Computed values

| crystal | symmetry | system | method | remark | result |
|---|---|---|---|---|---|
| corundum (alumina) | - | Hf dopant on an Al site next to a Si dopant on an Al site, charge -1, spin 1/2, about C3 symmetry, nucleus: Al with 6 O at 1.85 to 1.98 Å, 4.69 Å from the atom with the most spin, mean of 3 alike | PBEsol on HSE06 geometries | this charge is never the stable one; the isotropic part lacks core polarization | a<sub>iso</sub>(²⁷Al) 13.9 MHz; axial part b of the aluminum-27 hyperfine interaction (A∥ = A<sub>iso</sub> + 2b) 0.47 MHz |
| GaN(0001) at θ(Cl) = 0.75 ML with respect to top-layer Ga | - | ligand transfer Cl* + Hhfac → hfac* + HCl, which hands hfac to a top Ga atom (originally bonded to 3 N and 2 Cl), surface area of 1.05 nm² per cell | ωB97M-V//r2SCAN+rVV10 | not checked against measurements; includes a rearrangement after desorption; other bonds change too; the polar slab has an unscreened field | energy of the desorbed gaseous product relative to its adsorbed state -0.08 eV |
| 4H-SiC(0001), with one OH on each top Si atom | - | reaction O-H* + ZnEt2 → O-ZnEt* + C2H6 (first ligand exchange), 0.98 nm² cell | r2SCAN+rVV10 | this method missed its lab check on barriers; on the hexagonally stacked one of this polytype's two terraces | activation energy from the adsorbed state 0.49 eV; TS energy relative to isolated reactants -0.03 eV; E(TS) − E(adsorbed products) 2.04 eV; effective activation barrier E<sub>eff</sub> (maximum height of any state above any preceding state, desorption included) 0.49 eV |
| the gas-phase silylation Ti(CH3)Cl3 + SiHCl3 → Ti(SiCl3)Cl3 + CH4 | - | - | PBE0-D3(BJ)//ωB97X-D3(BJ) | not checked against measurements | enthalpy barrier at 298 K with respect to the free reactants on the singlet potential energy surface 99.3 kJ mol⁻¹ |
| reactant complex of the gas-phase abstraction Ir(acac)(CO)2 + O → Ir(CH3C(O)CHC(CH2)O)(CO)2 + OH | - | triplet; acac: acetylacetonate | ωB97X-D3(BJ) | - | entropy minus the summed entropies of the isolated reactants, all at 1 bar and 298 K -117.1 J/(mol K); bond length d_Ir–O of the additional bond between the two reacting species 2.06 Å; Ir-O MBO (additional reactant–reactant bond) 0.76; total Hirshfeld charge of the reactant 1 fragment 0.29 e; sum of atomic spin populations over the first reactant 0.78 |
| cation-codoped polar orthorhombic HfO<sub>2</sub> containing Sc (6.25% of cation sites) and P (6.25% of cation sites) | - | fully relaxed, one Hf<sub>28</sub>Sc<sub>2</sub>P<sub>2</sub>O<sub>64</sub> SQS, uniform shift-across (SA) switching path through Pbcm, O passing through the cation planes | r2SCAN meta-GGA | not checked against measurements | energy barrier to polarisation reversal, ΔE<sub>b</sub> 185.4 meV per formula unit; energy of the switched state referenced to the as-built state, dopants staying on the same sites -9.6 meV per formula unit; half of the polarisation reversal 2P_s along the c-axis 83.0 μC/cm2 |
| HfZrO4 | Pc | La on Hf's site next to N on O's site, polar orthorhombic phase, Hf and Zr in alternate (001) planes, charge +1, spin 1/2, on the O site with 2 Hf and 2 Zr at a mean 2.19 Å, about C1 symmetry, nucleus: Zr with 7 O at 2.00 to 2.38 Å and 1 N at 2.15 Å, 2.15 Å from the atom with the most spin | r2SCAN on HSE06 geometries | this charge is never the stable one; the isotropic part lacks core polarization; in a test radical the isotropic part was over 25% off the all-electron value | ⁹¹Zr anisotropic hyperfine coupling constant b (A∥ = a + 2b) -0.47 MHz |
| amorphous In-Zn oxide (In:Zn = 1:1) | - | Zn atom (bonded to 4 O; 3.56 Å from the defect) at interstitial H (charge -1; as H on metal; nearest metals In at 1.8 Å, In at 1.9 Å, Zn at 2.9 Å, Zn at 3.0 Å and Zn at 3.2 Å) | HSE06 on r2SCAN geometries | such values missed their lab check; a learned potential made the glass; usually not the lowest form at this charge | C_Q(⁶⁷Zn) 23.8 MHz |